Computed values

the reaction CH3CH2I* → C2H5* + I* on Mo(110) precovered with 1.1 PhMe per nm², 1.75 nm² cell by harmonic transition-state theory on rev-vdW-DF2 (remark: this method missed its lab check on clean surfaces' barriers; any barrier to entering the layer is left out; further bonds break past the saddle) => log10 of the reaction probability per collision from the gas (300 °C, if the layer doesn't block it) 0.0
reaction Rh(acac)(cod)* → Rh(cyclo[CH2CH2CHCHCH2CHCHCH])(acac)* + H* on Rh(211) precovered with 1.1 acac per nm², 1.78 nm² cell, acac: acetylacetonate, cod: 1,5-cyclooctadiene by harmonic transition-state theory on RPBE//rev-vdW-DF2 (remark: may be too fast, as any rise to the separated fragments isn't counted) => log10 of the reaction probability per collision from the gas (300 °C, if the layer doesn't block it) -13.4
bond-breaking step HCOOH* → COOH* + hydrogen adatom on ruthenium (10-15) with a preadsorbed CO density of 8.9 nm⁻², A = 1.35 nm² by harmonic transition-state theory on r2SCAN+rVV10//rev-vdW-DF2 (remark: the same calculation in rev-vdW-DF2 missed its lab check on clean surfaces' barriers; the barrier may be too high, as the path starts above the reactants' lowest state; the layer rearranges into a higher form than its reference, and a lower one may exist; the search may have missed a lower arrangement of the layer; any barrier to entering the layer is left out) => log10 of the reaction probability per collision from the gas (300 °C, if the layer doesn't block it) 0.0